Calculated properties

monoclinic SnGe2Se3 (P21/m) by r²SCAN+rVV10 => formation energy per atom -0.28 eV/atom
C38H36 (P-1) by r²SCAN+rVV10 => formation energy per atom 0.01 eV/atom
orthorhombic LaPt2In (Amm2) by r2SCAN => formation energy per atom -1.00 eV/atom
tetragonal Fe4Ni15Al (P4/mmm) by r2SCAN => formation energy per atom -0.19 eV/atom
cubic K4TlNp3O12 (Im-3m) by r²SCAN+U => formation energy per atom -2.54 eV/atom
tetragonal La2Pt3CuSi4 (P-4m2) by r2SCAN => formation energy per atom -1.06 eV/atom
tetragonal VMnAl (P4/nmm) by r2SCAN => formation energy per atom -0.22 eV/atom
monoclinic LiAgGaF5 (C2/c) by r2SCAN => formation energy per atom -2.56 eV/atom
BaCeCuTeSe2 (Cmcm) by r²SCAN+rVV10 => formation energy per atom -1.69 eV/atom
orthorhombic Sr6In5Al (Cmmm) by r2SCAN => formation energy per atom -0.47 eV/atom
hexagonal AgCuCr2O4 (P-6m2) by r²SCAN+U => formation energy per atom -1.70 eV/atom
monoclinic tantalum diphosphide (C2/m) by r2SCAN => formation energy per atom -0.75 eV/atom
Y8AuGe3Te4 (R-3m) by r²SCAN+rVV10 => formation energy per atom -1.35 eV/atom
orthorhombic Mg3Ni2Ge2 (Pbcm) by r2SCAN => formation energy per atom -0.35 eV/atom
monoclinic CuSnTeO6 (C2/c) by r²SCAN+U => formation energy per atom -1.26 eV/atom
tetragonal Hf4TiZn (P4/mmm) by r2SCAN => formation energy per atom -0.05 eV/atom